orthorhombic HfTiO4 (space group Pmc21, no. 26), biaxially strained by -0.75% in the (100) plane by r²SCAN => longest Hf bond length in the first coordination shell 2.121 Å, lattice strain perpendicular to the (100) planes 0.246 %
monoclinic HfTiSe4 (space group C2/m, no. 12), biaxially strained by -2.25% in the (001) plane by PBE+D3(BJ) => longest Hf bond length in the first coordination shell 2.640 Å, lattice strain perpendicular to the (001) planes 1.540 %
monoclinic HfWO4 (space group P21, no. 4), biaxially strained by -1.5% in the (001) plane by GGA-PBE => longest Hf bond length in the first coordination shell 2.285 Å, lattice strain perpendicular to the (001) planes 2.070 %
HfNb2TiC4 (space group C2/m), -1.2% biaxial strain in the (001) plane by GGA-PBEsol => longest Hf bond length in the first coordination shell 2.259 Å, lattice strain perpendicular to the (001) planes 0.614 %
monoclinic HfWO5 (space group Pm, no. 6), +1.2% uniaxial strain parallel to [001] by r²SCAN => longest Hf bond length in the first coordination shell 2.163 Å, average strain perpendicular to the loading direction -0.221 %
monoclinic Hf3Zr3N4O6 (space group Cm, no. 8), +3% uniaxial strain parallel to [010] by r²SCAN => longest Hf bond length in the first coordination shell 2.270 Å, average strain perpendicular to the loading direction -0.897 %
HfTi3O8 (space group C2/m), +3% uniaxial strain along [010] by GGA-PBEsol => longest Hf bond length in the first coordination shell 2.075 Å, average strain perpendicular to the loading direction -1.013 %
orthorhombic Hf4CN3 (space group Cmmm, no. 65), +1.5% uniaxial strain parallel to [100] by GGA-PBEsol => longest Hf bond length in the first coordination shell 2.288 Å, average strain perpendicular to the loading direction -0.349 %
HfSiO4 (space group Cmmm), -1.2% biaxial strain in the (001) plane by GGA-PBE => longest Hf bond length in the first coordination shell 2.088 Å, lattice strain perpendicular to the (001) planes 0.806 %
SrHfRu4Si4 (space group C2/m), +0.8% biaxial strain in the (010) plane by GGA-PBEsol => longest Hf bond length in the first coordination shell 3.514 Å, lattice strain perpendicular to the (010) planes -0.728 %
orthorhombic HfO2 (space group Pca21, no. 29), -0.8% uniaxial strain parallel to [010] by GGA-PBEsol => longest Hf bond length in the first coordination shell 2.212 Å, average strain perpendicular to the loading direction 0.232 %
orthorhombic HfTi3Se5O3 (space group Pmm2, no. 25), at 3 gigapascals by GGA-PBEsol => longest Hf bond length in the first coordination shell 2.009 Å, ΔV/V -3.283 %
monoclinic Cs2HfS3 (space group P21/m, no. 11), -1.5% uniaxial strain parallel to [001] by GGA-PBEsol => longest Hf bond length in the first coordination shell 2.694 Å, average strain perpendicular to the loading direction 0.400 %
monoclinic NbHf3O8 (space group P2/m, no. 10), +1% uniaxial strain parallel to [010] by r²SCAN => longest Hf bond length in the first coordination shell 2.093 Å, average strain perpendicular to the loading direction -0.329 %
HfSn3O8 (space group P2/m), +2.4% biaxial strain in the (001) plane by GGA-PBEsol => longest Hf bond length in the first coordination shell 2.090 Å, lattice strain perpendicular to the (001) planes -3.092 %
HfVO4 (space group Cmmm), -1.5% uniaxial strain along [001] by GGA-PBE => longest Hf bond length in the first coordination shell 2.106 Å, average strain perpendicular to the loading direction 0.568 %
HfNbTi2O8 (space group Pmmm), +1% biaxial strain in the (100) plane by GGA-PBE => longest Hf bond length in the first coordination shell 2.091 Å, lattice strain perpendicular to the (100) planes -0.705 %
monoclinic HfTi3VN5 (space group Cm, no. 8), biaxially strained by -1% in the (100) plane by r²SCAN => longest Hf bond length in the first coordination shell 2.201 Å, lattice strain perpendicular to the (100) planes 0.713 %
monoclinic Hf2ZrTiS2Se6 (space group Cm, no. 8), biaxially strained by +1.5% in the (100) plane by r2SCAN+D3(BJ) => longest Hf bond length in the first coordination shell 2.672 Å, lattice strain perpendicular to the (100) planes -0.721 %
monoclinic Hf5Nb3 (space group Pm, no. 6), at 10 gigapascals by LDA => longest Hf bond length in the first coordination shell 3.078 Å, ΔV/V -6.451 %
monoclinic Hf5S6Se2Te2 (space group Cm, no. 8), -1% uniaxial strain parallel to [100] by PBE+D3(BJ) => longest Hf bond length in the first coordination shell 2.895 Å, average strain perpendicular to the loading direction 0.421 %
HfTiSi4 (space group Amm2), +1% uniaxial strain along [100] by GGA-PBEsol => longest Hf bond length in the first coordination shell 2.950 Å, average strain perpendicular to the loading direction -0.284 %
monoclinic Hf2Ti2VSi3 (space group Pm, no. 6), biaxially strained by +0.75% in the (010) plane by GGA-PBE => longest Hf bond length in the first coordination shell 2.927 Å, lattice strain perpendicular to the (010) planes -0.798 %
HfZrO4 (space group P21/m), +0.5% uniaxial strain along [100] by GGA-PBEsol => longest Hf bond length in the first coordination shell 2.061 Å, average strain perpendicular to the loading direction -0.054 %
monoclinic HfGe2SiO8 (space group Pm, no. 6), biaxially strained by +1.6% in the (001) plane by GGA-PBEsol => longest Hf bond length in the first coordination shell 2.108 Å, lattice strain perpendicular to the (001) planes -1.681 %